Relaxed structures from a DFT study of interstitial Si near the interface of Si4O5N2 on Si(001)

They can include metastable forms and reference structures, such as a clean host or a free molecule. Learned potentials proposed many of the starting structures, and made any amorphous part.

A periodic cell (H12N44O108Si309), relaxed in HSE06:
473
Lattice="11.5491 11.5491 0 -11.5491 11.5491 0 -0.5436 -0.5228 28.8671" pbc="T T T"
O -0.637 7.285 0.163
O -0.635 18.83 0.167
O -8.253 11.32 0.344
O 3.294 11.32 0.344
O -11.163 11.353 0.329
O 0.385 11.355 0.329
Si -1.256 11.419 0.522
Si 10.295 11.419 0.523
Si -2.252 3.831 0.575
O 5.137 6.032 0.609
Si -6.612 11.248 0.633
Si 4.935 11.248 0.631
Si -2.25 15.379 0.57
O 5.142 17.578 0.613
Si 2.192 3.565 0.663
Si -6.981 7.538 0.676
Si 4.564 7.542 0.675
Si 2.193 15.113 0.667
Si -6.371 14.838 0.831
Si 5.179 14.838 0.834
Si -2.079 7.447 1.001
Si 2.265 7.588 1.04
Si -2.076 18.995 1.003
Si 2.269 19.136 1.04
Si -9.709 11.352 1.138
Si 1.838 11.354 1.138
Si -1.991 13.338 1.828
Si 9.56 13.337 1.83
O -6.002 8.073 1.861
O 5.549 8.076 1.857
Si 1.789 5.524 2.04
Si -2.001 9.576 1.972
Si 9.551 9.576 1.973
Si -6.09 16.788 2.047
Si 1.791 17.075 2.042
Si -6.074 13.008 2.137
Si 5.476 13.007 2.138
Si 5.46 16.787 2.052
Si -2.174 5.515 2.226
Si -9.712 13.38 2.242
Si 1.836 13.38 2.244
Si -2.172 17.062 2.225
Si -6.024 9.665 2.3
Si 5.527 9.666 2.298
Si 1.808 9.426 2.395
Si 1.811 20.974 2.396
Si -3.976 13.273 3.264
Si 7.574 13.269 3.265
Si -0.196 1.86 3.422
Si -4.162 5.602 3.419
Si -0.155 5.557 3.434
Si -3.94 9.652 3.394
Si 7.611 9.653 3.394
Si -0.199 13.413 3.421
Si -0.154 17.11 3.434
Si -4.164 17.156 3.413
Si 3.642 5.561 3.517
Si -0.219 9.456 3.526
Si 3.642 17.113 3.519
Si -0.217 21.005 3.528
Si -7.855 13.274 3.639
Si 3.695 13.275 3.639
Si 3.682 9.569 3.749
Si -7.867 9.569 3.752
Si -4.061 7.609 4.704
Si 7.492 7.611 4.704
Si -4.067 15.204 4.728
Si 7.487 15.195 4.732
Si -0.204 7.497 4.816
Si -3.979 11.487 4.817
Si -0.196 11.452 4.787
Si 7.576 11.485 4.821
Si 11.357 11.45 4.792
Si -0.202 19.047 4.82
Si -0.181 3.703 4.867
Si 3.689 7.515 4.878
Si -7.859 15.235 4.921
Si 3.692 15.237 4.922
Si -0.182 15.257 4.866
Si 3.69 19.065 4.883
Si -7.916 11.451 5.061
Si 3.635 11.451 5.058
Si -2.156 7.531 6.131
Si -2.153 19.086 6.138
Si -2.151 3.693 6.159
Si 1.737 3.683 6.239
Si 1.726 7.534 6.186
Si -5.916 7.559 6.187
Si 5.633 7.558 6.182
Si -5.9 11.43 6.225
Si 5.653 11.431 6.221
Si 9.469 11.447 6.197
Si -2.087 11.451 6.187
Si -5.913 15.224 6.215
Si 1.737 15.238 6.237
Si 5.638 15.226 6.215
Si -2.156 15.264 6.153
Si 1.726 19.086 6.191
Si -9.89 11.438 6.261
Si 1.658 11.44 6.253
Si -2.151 5.622 7.526
Si -2.122 9.482 7.495
Si 1.697 9.478 7.528
Si 5.611 9.485 7.547
Si 9.435 9.482 7.511
Si -5.909 17.178 7.547
Si -2.144 17.186 7.542
Si 1.7 21.027 7.538
Si 1.713 1.784 7.619
Si -5.91 5.63 7.553
Si 1.734 5.629 7.575
Si -5.94 9.485 7.552
Si -5.936 13.322 7.594
Si 1.711 13.336 7.608
Si 5.621 13.323 7.589
Si 9.444 13.343 7.577
Si -2.125 13.361 7.55
Si 1.735 17.181 7.581
Si -4.025 5.634 8.946
Si -0.22 5.621 8.9
Si 3.691 5.634 8.906
Si -7.908 9.5 8.869
Si -4.02 9.493 8.906
Si -0.212 9.492 8.881
Si 3.64 9.501 8.857
Si 7.527 9.494 8.909
Si -7.88 13.308 8.923
Si -4.028 13.317 8.941
Si 3.674 13.313 8.907
Si 7.525 13.311 8.947
Si -0.219 13.36 8.921
Si -4.031 17.189 8.949
Si -0.207 17.192 8.923
Si 3.69 17.188 8.914
Si -0.202 21.041 8.903
Si -0.195 1.785 8.964
Si -0.217 7.576 10.226
Si 3.648 7.6 10.234
Si -0.23 11.422 10.249
Si -0.187 -0.158 10.314
Si -4.03 3.688 10.274
Si -0.178 3.706 10.294
Si 3.678 3.686 10.261
Si -7.899 7.602 10.251
Si -4.027 7.586 10.277
Si 7.513 7.592 10.284
Si -7.899 11.385 10.282
Si -4.038 11.395 10.313
Si 3.649 11.392 10.261
Si 7.509 11.39 10.322
Si -4.039 15.242 10.272
Si 3.68 15.231 10.254
Si -0.185 15.256 10.283
Si -0.187 19.145 10.272
Si -2.113 3.653 11.615
Si 1.77 3.682 11.64
Si 1.704 7.545 11.574
Si -2.097 7.617 11.621
Si -5.975 7.665 11.603
Si 5.558 7.669 11.61
Si 1.704 11.436 11.581
Si -5.959 15.245 11.629
Si -2.121 15.204 11.604
Si 1.764 15.22 11.622
Si 5.595 15.238 11.621
Si 1.737 19.118 11.649
Si -2.102 19.164 11.627
Si -9.795 11.386 11.683
Si -5.992 11.393 11.656
Si -2.107 11.397 11.668
Si 5.545 11.391 11.661
Si 9.441 11.395 11.683
Si -2.064 5.625 12.835
Si -6.013 5.698 12.838
Si 5.529 5.707 12.85
Si -2.072 17.17 12.833
Si 1.695 9.5 12.88
Si -2.11 1.765 13.049
Si 1.751 5.623 12.961
Si -5.986 13.313 13.008
Si -2.113 13.317 13.032
Si 1.724 13.308 13.027
Si 5.568 13.311 13.009
Si 1.752 17.146 12.953
Si 1.745 1.768 13.051
Si -9.757 9.469 13.077
Si -5.938 9.527 13.105
Si -2.094 9.503 13.072
Si 5.603 9.53 13.128
Si 9.429 9.498 13.081
Si -4.032 5.776 14.026
Si -4.036 17.323 14.031
Si -0.216 17.001 14.239
Si -0.213 5.456 14.251
Si 3.691 5.74 14.319
Si 3.536 9.509 14.323
Si 3.694 17.224 14.296
Si -0.185 1.707 14.427
Si -0.118 9.431 14.387
Si -4.065 13.269 14.365
Si -0.197 13.279 14.416
Si 7.482 13.278 14.382
Si -7.874 13.374 14.423
Si 3.661 13.364 14.397
Si -0.163 20.971 14.397
Si -7.841 9.465 14.518
Si -3.992 9.624 14.499
Si 7.544 9.623 14.54
Si -4.213 3.867 15.281
Si -4.207 15.401 15.27
Si -0.089 7.379 15.538
Si -0.115 18.915 15.528
Si -4.005 7.542 15.573
Si -4.001 19.08 15.589
Si 3.619 3.83 15.72
Si 3.606 15.356 15.731
Si -0.269 3.61 15.816
Si -11.729 11.316 15.804
Si -0.159 11.34 15.782
Si -7.812 11.459 15.806
Si -0.262 15.177 15.817
Si -7.802 7.472 15.86
Si 3.766 11.505 15.867
Si 3.821 7.455 16.031
Si -3.922 11.531 16.044
Si 7.633 11.543 16.064
Si 2.522 9.381 16.395
Si -2.477 3.865 16.749
Si -2.475 15.407 16.743
Si -2.045 7.079 16.762
Si -5.906 15.966 16.785
Si 5.623 15.993 16.784
Si -2.047 18.619 16.778
Si -5.754 6.796 16.933
Si 1.703 18.424 16.918
Si 5.861 6.741 16.988
Si 1.674 6.772 16.964
Si -9.798 11.736 17.016
Si 1.732 11.877 17.021
H -9.828 13.235 17.009
H 1.635 13.38 17.002
Si 1.706 4.311 17.05
Si 1.705 15.921 17.057
Si -5.968 11.503 17.303
Si 5.615 11.516 17.349
N -2.232 5.429 17.414
N -2.249 16.968 17.424
Si -1.851 11.515 17.457
Si 9.691 11.505 17.476
O -3.246 2.768 17.778
O -3.244 14.294 17.757
O -6.194 10.107 18.194
O 1.396 19.378 18.226
O 1.4 7.64 18.336
O 5.428 10.134 18.261
O -5.51 15.466 18.331
O 6.04 15.506 18.331
N -1.779 7.64 18.398
O -2.066 10.236 18.434
O 9.479 10.224 18.448
N -5.893 12.877 18.427
N 5.661 12.907 18.445
N -1.782 19.177 18.414
O -1.303 1.107 18.538
O 1.986 3.68 18.544
O 6.341 6.937 18.537
O -5.241 6.974 18.487
O -1.288 12.662 18.523
Si -4.638 14.124 18.595
Si 6.905 14.162 18.613
O 1.987 15.282 18.552
Si -1.833 6.021 18.949
Si -1.84 17.555 18.958
Si 1.859 11.503 19.34
Si -2.153 8.945 19.403
Si -9.697 11.495 19.356
Si -2.153 20.485 19.421
O -0.405 5.473 19.48
Si -7.116 9.94 19.544
O -0.409 17 19.474
O 3.44 8.646 19.616
O -8.122 8.665 19.563
Si 4.441 9.933 19.564
N -7.983 11.444 19.607
N 3.571 11.439 19.603
Si 1.837 8.336 19.724
Si 1.822 19.917 19.682
Si -7.003 12.864 19.79
Si 4.546 12.867 19.797
Si -4.396 7.07 19.87
N 1.057 13.044 19.947
Si -4.379 18.612 19.921
Si -0.674 1.308 20.041
N 1.05 1.479 19.951
Si 1.925 3.03 20.032
N -3.738 8.674 20.003
N 7.816 8.671 20.032
N -10.348 9.986 20.045
N 1.202 9.975 20.012
Si -0.667 12.867 20.029
Si 1.93 14.595 20.026
N -3.051 5.936 20.123
O -4.13 13.846 20.094
O 7.406 13.876 20.115
N -3.04 17.477 20.148
N -8.063 14.062 20.572
N 3.488 14.07 20.569
O -1.16 9.027 20.735
O 1.369 18.653 20.68
O -1.155 20.568 20.748
Si 0.452 5.71 20.842
O 1.367 7.112 20.772
O -6.127 9.709 20.798
O 5.419 9.706 20.833
O -3.981 11.24 20.83
O 7.559 11.25 20.826
Si 0.457 17.256 20.825
O -1.396 2.475 20.908
H -5.398 6.848 20.916
O -0.916 11.531 20.891
O 10.621 11.527 20.909
O -1.396 14.027 20.902
O 1.328 4.293 20.966
H 6.165 6.846 20.963
O 1.335 15.849 20.974
Si -4.527 9.738 21.069
Si 7.021 9.746 21.084
Si -0.076 10.183 21.153
Si -4.494 12.73 21.232
Si 7.047 12.739 21.237
Si -0.082 21.732 21.177
N -6.173 12.71 21.336
N 5.368 12.709 21.346
Si -2.535 5.645 21.732
Si -2.515 17.196 21.752
N -0.804 5.869 22.043
N -0.783 17.429 22.044
H -8.629 12.051 22.086
H 2.905 12.065 22.082
Si -7.661 13.151 22.071
Si 3.879 13.158 22.073
O -2.913 4.15 22.211
O -2.895 15.702 22.228
Si -2.295 2.665 22.268
Si -2.287 14.212 22.267
O -3.557 13.211 22.454
O 7.99 13.207 22.461
O -3.469 6.677 22.562
O -4.242 9.249 22.598
O 7.321 9.264 22.614
O 0.569 10.359 22.644
O -3.445 18.237 22.575
O -10.992 10.36 22.667
Si -4.335 7.802 23.318
Si 7.229 7.812 23.328
O -5.922 7.424 23.375
O 5.643 7.427 23.377
O -1.387 2.439 23.576
O -7.59 13.585 23.641
O 3.95 13.59 23.644
O -1.379 13.979 23.573
H 1.252 4.738 23.735
Si -0.602 6.16 23.73
H 1.26 16.289 23.741
Si -0.586 17.718 23.733
O -0.765 7.74 24.091
Si 1.013 10.878 24.143
O -0.751 19.299 24.092
Si -10.54 10.886 24.161
N 0.844 5.455 24.318
O 3.233 8.078 24.344
N 0.858 17.011 24.322
H -4.475 4.37 24.357
O -8.325 8.081 24.352
O -9.041 11.494 24.369
O 2.51 11.49 24.364
H -4.468 15.923 24.354
O -1.918 5.533 24.459
O -1.904 17.092 24.462
O 0.043 0.541 24.616
O 0.043 12.078 24.604
Si -6.844 7.508 24.701
Si 4.713 7.508 24.698
Si -1.065 1.658 24.948
N -3.732 7.746 24.922
Si -7.964 12.59 24.914
Si 3.582 12.589 24.914
Si -1.058 13.199 24.945
N -3.723 19.299 24.932
N 0.882 9.474 25.11
N 0.881 21.033 25.132
N -4.442 4.95 25.181
N -4.434 16.501 25.18
Si -3.174 6.09 25.32
Si -3.165 17.641 25.323
O -6.942 6.027 25.388
O 4.614 6.025 25.381
Si -0.64 8.751 25.357
O -6.641 11.81 25.427
O 4.907 11.811 25.425
Si -0.64 20.304 25.364
Si 2.196 8.489 25.541
O -1.763 9.902 25.468
O 9.786 9.905 25.472
Si -9.355 8.493 25.555
O -2.33 12.457 25.617
O 9.212 12.46 25.616
N -6.179 8.618 25.835
N 5.372 8.616 25.837
O -0.543 2.766 25.989
Si 1.34 5.542 25.968
Si -4.498 8.831 26.041
Si 7.052 8.831 26.048
N -4.282 10.553 26.039
N 7.266 10.553 26.044
O -0.528 14.307 25.985
Si 1.344 17.092 25.974
O -8.505 13.509 26.129
O 3.041 13.506 26.131
Si -5.813 5.145 26.181
O 1.807 7.067 26.215
Si -5.807 16.694 26.179
O 1.805 18.618 26.227
Si -2.651 11.01 26.266
Si 8.896 11.013 26.268
O 2.472 4.467 26.393
O 2.473 16.015 26.4
O -0.648 7.909 26.731
O -8.596 9.365 26.669
O 2.951 9.365 26.656
Si -5.629 11.464 26.663
Si 5.917 11.464 26.662
O -0.652 19.455 26.733
N -6.452 15.227 26.806
N 5.095 15.226 26.808
N -2.677 6.169 26.941
N -2.676 17.714 26.945
N -0.004 5.247 27.01
Si -8.146 14.842 27.016
Si 3.402 14.838 27.019
N -0.004 16.792 27.01
Si -7.102 9.096 27.188
Si 4.442 9.097 27.184
O -5.084 12.845 27.311
O 6.462 12.844 27.312
Si -0.403 15.151 27.35
Si -0.405 3.608 27.354
O -5.248 6.029 27.431
Si -1.088 6.51 27.428
O -5.247 17.578 27.43
Si -1.087 18.054 27.431
O -4.1 8.38 27.554
O 7.45 8.38 27.561
Si -3.918 6.799 27.947
N -6.461 10.536 27.892
N 5.082 10.536 27.889
O -2.334 11.014 27.859
O 9.216 11.018 27.861
Si -5.484 14.298 27.94
Si 6.065 14.298 27.941
Si -3.917 18.347 27.95
O 0.704 2.839 28.225
O -7.179 7.895 28.248
O 4.361 7.898 28.245
O 0.704 14.387 28.229
O -1.68 3.586 28.312
O -1.684 15.122 28.299
O -4.13 3.422 28.506
H 1.208 7.297 28.548
O -4.133 14.975 28.509
H 1.209 18.846 28.55
N -8.369 14.544 28.73
N 3.18 14.54 28.733

A periodic cell (H12N44O108Si309, charge -1, net moment 1 μB), relaxed in HSE06:
473
Lattice="11.5491 11.5491 0 -11.5491 11.5491 0 -0.5436 -0.5228 28.8671" pbc="T T T"
O -0.637 7.288 0.163
O -0.635 18.832 0.166
O -8.253 11.325 0.344
O 3.294 11.325 0.341
O -11.162 11.359 0.328
O 0.385 11.361 0.328
Si -1.256 11.422 0.523
Si 10.295 11.422 0.526
Si -2.25 3.834 0.576
O 5.134 6.035 0.608
Si -6.612 11.252 0.635
Si 4.935 11.251 0.63
Si -2.25 15.382 0.572
O 5.14 17.583 0.612
Si 2.193 3.569 0.663
Si -6.982 7.543 0.678
Si 4.564 7.546 0.674
Si 2.195 15.116 0.667
Si -6.37 14.843 0.833
Si 5.18 14.84 0.835
Si -2.077 7.452 1.003
Si 2.267 7.594 1.041
Si -2.076 19 1.003
Si 2.268 19.143 1.041
Si -9.709 11.359 1.139
Si 1.839 11.359 1.138
Si -1.99 13.342 1.83
Si 9.561 13.341 1.832
O -6.002 8.079 1.861
O 5.551 8.081 1.853
Si 1.79 5.53 2.039
Si -1.999 9.581 1.974
Si 9.551 9.58 1.975
Si -6.091 16.795 2.047
Si 1.792 17.08 2.04
Si -6.073 13.013 2.139
Si 5.477 13.01 2.138
Si 5.46 16.791 2.052
Si -2.173 5.52 2.227
Si -9.711 13.386 2.243
Si 1.837 13.385 2.245
Si -2.174 17.067 2.225
Si -6.023 9.669 2.302
Si 5.527 9.671 2.298
Si 1.81 9.432 2.396
Si 1.811 20.981 2.397
Si -3.976 13.279 3.267
Si 7.575 13.276 3.267
Si -0.195 1.868 3.424
Si -4.162 5.609 3.418
Si -0.153 5.565 3.434
Si -3.94 9.659 3.396
Si 7.611 9.66 3.396
Si -0.197 13.418 3.422
Si -0.154 17.116 3.433
Si -4.166 17.165 3.412
Si 3.641 5.567 3.518
Si -0.217 9.464 3.528
Si 3.643 17.119 3.519
Si -0.216 21.012 3.529
Si -7.855 13.281 3.641
Si 3.695 13.281 3.64
Si 3.683 9.575 3.75
Si -7.867 9.576 3.753
Si -4.059 7.615 4.705
Si 7.49 7.618 4.705
Si -4.071 15.214 4.727
Si 7.49 15.205 4.734
Si -0.2 7.504 4.817
Si -3.978 11.493 4.82
Si -0.194 11.46 4.791
Si 7.577 11.493 4.823
Si 11.358 11.458 4.794
Si -0.202 19.053 4.819
Si -0.177 3.713 4.866
Si 3.69 3.693 4.924
Si 3.69 7.522 4.88
Si 3.693 15.245 4.921
Si -0.182 15.264 4.864
Si 3.69 19.072 4.883
Si -7.915 11.458 5.063
Si 3.635 11.458 5.06
Si -2.152 7.541 6.132
Si -2.159 15.277 6.146
Si -2.153 19.095 6.137
Si -2.145 3.709 6.159
Si 1.738 3.692 6.244
Si 1.728 7.542 6.19
Si -5.914 7.567 6.187
Si 5.632 7.566 6.185
Si -5.898 11.439 6.228
Si 5.653 11.439 6.224
Si -2.085 11.46 6.191
Si 9.47 11.458 6.198
Si -5.914 15.233 6.219
Si 1.738 15.247 6.236
Si 5.639 15.236 6.214
Si 1.727 19.093 6.192
Si -9.889 11.447 6.263
Si 1.659 11.447 6.257
Si -2.14 5.637 7.53
Si -2.117 9.489 7.499
Si 1.7 9.485 7.533
Si 5.609 9.492 7.549
Si 9.433 9.491 7.51
Si -2.132 13.378 7.543
Si -2.145 17.195 7.539
Si 1.7 21.034 7.54
Si 1.714 1.792 7.623
Si -5.907 5.639 7.553
Si 1.737 5.638 7.582
Si -5.937 9.492 7.554
Si -5.937 13.33 7.599
Si 1.711 13.348 7.608
Si 5.622 13.335 7.588
Si 9.451 13.359 7.573
Si -5.911 17.187 7.553
Si 1.736 17.19 7.581
Si -4.019 5.648 8.942
Si -0.211 5.641 8.913
Si 3.691 5.646 8.917
Si -7.907 9.509 8.869
Si -4.015 9.503 8.908
Si -0.208 9.502 8.887
Si 3.641 9.511 8.865
Si 7.527 9.5 8.906
Si -7.88 13.319 8.93
Si -4.028 13.327 8.946
Si 3.674 13.324 8.909
Si 7.533 13.33 8.937
Si -0.228 13.384 8.909
Si -4.029 17.196 8.949
Si -0.209 17.205 8.921
Si 3.691 17.198 8.914
Si -0.204 21.052 8.903
Si -0.193 1.799 8.97
Si -0.195 7.594 10.249
Si 3.651 7.611 10.249
Si -0.239 11.45 10.228
Si -0.191 -0.148 10.315
Si -4.022 3.704 10.268
Si -0.171 3.72 10.303
Si 3.679 3.696 10.27
Si -7.897 7.612 10.252
Si -4.018 7.596 10.277
Si 7.512 7.597 10.283
Si -7.9 11.392 10.284
Si -4.035 11.403 10.317
Si 3.648 11.405 10.264
Si 7.51 11.408 10.301
Si 3.681 15.244 10.256
Si -4.042 15.251 10.279
Si -0.188 15.273 10.283
Si -0.191 19.157 10.271
Si -2.11 3.662 11.617
Si -2.09 7.621 11.626
Si 1.723 7.579 11.617
Si -5.97 7.677 11.599
Si 5.564 7.674 11.618
Si 5.559 11.409 11.645
Si 1.684 11.479 11.559
Si -2.122 15.21 11.609
Si 1.761 15.239 11.621
Si -5.96 15.257 11.642
Si 5.603 15.255 11.613
Si 1.734 19.134 11.644
Si -2.105 19.166 11.628
Si 1.774 3.703 11.655
Si -9.798 11.397 11.683
Si -5.992 11.4 11.658
Si -2.1 11.399 11.667
Si 9.43 11.396 11.676
Si -2.053 5.63 12.842
Si -6.009 5.714 12.835
Si -2.079 17.174 12.842
Si 5.519 5.716 12.87
Si 1.694 9.579 12.879
Si -2.117 1.764 13.039
Si 1.764 5.639 12.991
Si -5.988 13.318 13.013
Si -2.104 13.317 13.031
Si 1.735 13.335 13.029
Si 5.571 13.332 12.995
Si 1.748 17.167 12.95
Si 1.744 1.775 13.053
Si -9.761 9.48 13.078
Si -5.935 9.534 13.107
Si -2.081 9.503 13.077
Si 9.416 9.498 13.081
Si 5.601 9.552 13.1
Si -4.028 5.784 14.024
Si -4.042 17.318 14.045
Si 3.56 9.778 14.226
Si -0.218 17.001 14.239
Si -0.209 5.447 14.267
Si 3.692 17.28 14.287
Si -0.198 1.692 14.414
Si 3.698 5.734 14.364
Si -0.103 9.42 14.398
Si -4.058 13.259 14.359
Si -0.189 13.275 14.417
Si 7.478 13.284 14.374
Si -7.879 13.376 14.431
Si 3.678 13.467 14.391
Si -0.172 20.968 14.392
Si -7.842 9.478 14.518
Si -3.985 9.623 14.496
Si 7.525 9.616 14.535
Si -4.224 3.874 15.274
Si -4.209 15.383 15.27
Si -0.126 18.916 15.528
Si -0.046 7.364 15.559
Si -3.988 7.546 15.575
Si -4.031 19.075 15.606
Si 3.595 3.815 15.739
Si 3.599 15.43 15.715
Si -0.294 3.574 15.812
Si -11.739 11.308 15.8
Si -0.157 11.33 15.779
Si -7.819 11.463 15.807
Si 3.736 11.599 15.793
Si -0.259 15.173 15.818
Si -7.802 7.5 15.864
Si -3.921 11.524 16.043
Si 7.614 11.54 16.053
Si 3.779 7.283 16.19
Si 2.634 9.26 16.262
Si -2.49 3.858 16.74
Si -2.475 15.398 16.741
Si -2.022 7.07 16.757
Si -5.91 15.926 16.786
Si 5.617 16.012 16.776
Si -2.063 18.613 16.774
Si -5.746 6.81 16.927
Si 1.697 18.431 16.914
Si 1.67 6.681 17.033
Si 5.855 6.684 17.02
Si -9.807 11.724 17.018
Si 1.739 11.848 16.992
H -9.846 13.221 17.014
H 1.528 13.348 17.032
Si 1.653 4.261 17.073
Si 1.7 15.933 17.053
Si -5.97 11.492 17.299
Si 5.574 11.523 17.302
N -2.226 5.419 17.412
N -2.254 16.961 17.424
Si -1.848 11.504 17.451
Si 9.677 11.5 17.471
O -3.261 2.759 17.767
O -3.237 14.284 17.761
O -6.2 10.093 18.188
O 5.389 10.134 18.213
O 1.39 19.382 18.228
O -5.513 15.437 18.339
O 6.028 15.504 18.319
N -1.778 7.627 18.401
O 1.357 7.604 18.363
O -2.063 10.225 18.43
O 9.477 10.216 18.447
N -5.886 12.854 18.436
N 5.643 12.9 18.428
N -1.781 19.168 18.412
O -1.309 1.096 18.541
O -5.244 6.978 18.488
O -1.3 12.651 18.526
O 1.992 15.287 18.546
O 1.97 3.619 18.556
O 6.358 6.888 18.561
Si -4.631 14.105 18.596
Si 6.886 14.153 18.596
Si -1.834 6.009 18.948
Si -1.837 17.547 18.955
Si 1.851 11.488 19.31
Si -2.149 8.937 19.401
Si -9.701 11.482 19.36
Si -2.152 20.475 19.416
O -0.411 5.456 19.492
Si -7.116 9.929 19.541
Si 4.426 9.924 19.531
O -0.406 16.992 19.473
O 3.426 8.637 19.59
O -8.123 8.655 19.569
N -7.985 11.432 19.611
N 3.56 11.429 19.6
Si 1.824 8.322 19.723
Si 1.82 19.909 19.684
Si -7.001 12.85 19.794
Si 4.535 12.854 19.783
Si -4.395 7.065 19.866
N 1.054 13.036 19.932
Si -4.367 18.595 19.934
Si -0.684 1.289 20.043
N 1.042 1.452 19.975
N -3.733 8.666 20.004
N 7.818 8.659 20.028
N 1.197 9.964 20.01
Si -0.666 12.859 20.023
Si 1.928 14.585 20.011
Si 1.917 3.004 20.051
N -3.054 5.927 20.123
N -10.349 9.975 20.054
O -4.12 13.832 20.098
O 7.389 13.868 20.101
N -3.026 17.467 20.157
N -8.068 14.042 20.586
N 3.484 14.061 20.56
O -1.164 9.023 20.74
O 1.373 18.641 20.681
O -1.154 20.553 20.748
Si 0.452 5.699 20.848
O 1.368 7.1 20.793
O -6.124 9.702 20.794
O 5.415 9.692 20.793
O -3.974 11.23 20.837
O 7.552 11.241 20.816
Si 0.462 17.244 20.823
O -1.404 2.461 20.909
H -5.394 6.845 20.916
O -0.914 11.529 20.895
O 10.604 11.509 20.913
O -1.392 14.022 20.902
O 1.326 4.279 20.976
H 6.183 6.84 20.985
O 1.336 15.836 20.971
Si -4.524 9.728 21.066
Si 7.012 9.737 21.066
Si -0.075 10.18 21.15
Si -4.488 12.719 21.235
Si 7.035 12.73 21.223
Si -0.088 21.721 21.178
N -6.167 12.7 21.34
N 5.358 12.693 21.336
Si -2.538 5.636 21.73
Si -2.505 17.187 21.757
N -0.808 5.859 22.048
N -0.774 17.42 22.048
H -8.61 12.022 22.1
H 2.892 12.062 22.079
Si -7.656 13.134 22.076
Si 3.872 13.15 22.06
O -2.918 4.141 22.212
O -2.889 15.695 22.237
Si -2.306 2.654 22.264
Si -2.282 14.204 22.265
O 7.976 13.2 22.45
O -3.551 13.203 22.458
O -3.469 6.664 22.57
O -4.244 9.24 22.598
O 7.304 9.255 22.601
O 0.567 10.356 22.645
O -3.435 18.23 22.583
O -10.999 10.356 22.671
Si -4.336 7.794 23.317
Si 7.228 7.807 23.32
O -5.924 7.417 23.378
O 5.643 7.415 23.379
O -1.402 2.429 23.576
O -7.592 13.579 23.645
O 3.949 13.584 23.633
O -1.373 13.973 23.572
H 1.276 4.765 23.724
Si -0.605 6.155 23.731
H 1.277 16.3 23.739
Si -0.58 17.715 23.734
O -0.771 7.737 24.09
Si 1.014 10.875 24.14
O -0.747 19.296 24.093
Si -10.544 10.884 24.161
N 0.843 5.454 24.321
O 3.232 8.073 24.344
N 0.864 17.01 24.326
H -4.475 4.369 24.36
O -8.326 8.08 24.356
O -9.045 11.491 24.377
O 2.511 11.486 24.365
H -4.466 15.926 24.353
O -1.916 5.528 24.469
O -1.897 17.091 24.468
O 0.04 0.541 24.619
O 0.047 12.073 24.613
Si -6.845 7.507 24.704
Si 4.713 7.504 24.698
Si -1.07 1.656 24.948
N -3.734 7.743 24.923
Si -7.966 12.587 24.917
Si 3.583 12.589 24.906
Si -1.055 13.196 24.946
N -3.723 19.3 24.927
N 0.882 9.47 25.109
N 0.88 21.032 25.135
N -4.442 4.949 25.185
N -4.432 16.502 25.18
Si -3.174 6.089 25.322
Si -3.163 17.643 25.32
O -6.943 6.027 25.393
O 4.614 6.023 25.386
Si -0.641 8.748 25.354
O -6.643 11.807 25.43
O 4.908 11.814 25.422
Si -0.64 20.302 25.364
Si 2.196 8.487 25.541
O -1.763 9.899 25.47
O 9.785 9.903 25.473
Si -9.356 8.494 25.558
O -2.329 12.456 25.617
O 9.211 12.458 25.622
N -6.179 8.619 25.835
N 5.372 8.617 25.833
O -0.546 2.767 25.988
Si 1.341 5.541 25.969
Si -4.498 8.831 26.039
Si 7.052 8.832 26.043
N -4.281 10.553 26.039
N 7.265 10.553 26.042
O -0.529 14.306 25.986
Si 1.347 17.092 25.978
O -8.504 13.508 26.133
O 3.044 13.509 26.125
Si -5.812 5.145 26.185
O 1.812 7.065 26.22
Si -5.805 16.694 26.18
O 1.807 18.619 26.232
Si -2.651 11.009 26.267
Si 8.895 11.011 26.271
O 2.473 4.466 26.393
O 2.475 16.016 26.404
O -0.646 7.907 26.729
O -8.595 9.367 26.671
O 2.951 9.366 26.654
Si -5.628 11.464 26.664
Si 5.917 11.465 26.66
O -0.652 19.456 26.735
N -6.45 15.227 26.806
N 5.097 15.225 26.81
N -2.677 6.17 26.943
N -2.676 17.716 26.944
N -0.004 5.246 27.01
Si -8.145 14.842 27.017
Si 3.404 14.836 27.019
N -0.003 16.792 27.011
Si -7.101 9.098 27.19
Si 4.443 9.098 27.182
O -5.083 12.845 27.311
O 6.462 12.845 27.312
Si -0.405 3.607 27.352
O -5.247 6.029 27.434
Si -1.088 6.509 27.428
Si -0.402 15.151 27.35
O -5.245 17.578 27.432
Si -1.087 18.055 27.432
O -4.101 8.382 27.553
O 7.448 8.381 27.557
Si -3.917 6.802 27.95
N -6.46 10.538 27.894
N 5.082 10.538 27.887
O -2.334 11.014 27.86
O 9.214 11.014 27.863
Si -5.483 14.299 27.941
Si 6.067 14.298 27.943
Si -3.916 18.349 27.949
O 0.707 2.84 28.222
O -7.178 7.897 28.247
O 4.362 7.898 28.241
O 0.706 14.388 28.228
O -1.678 3.586 28.313
O -1.682 15.125 28.302
O -4.128 3.422 28.505
H 1.209 7.304 28.549
O -4.131 14.975 28.507
H 1.208 18.854 28.551
N -8.368 14.547 28.731
N 3.182 14.54 28.732
